1. ordered Ba0.5Sr0.5Si2 in C2221: PBE0 (remark: doubtful: it includes the strain energy of another functional's geometry) excess enthalpy over a mechanical mixture of P4332 BaSi2 and P4332 SrSi2 2.133 meV/atom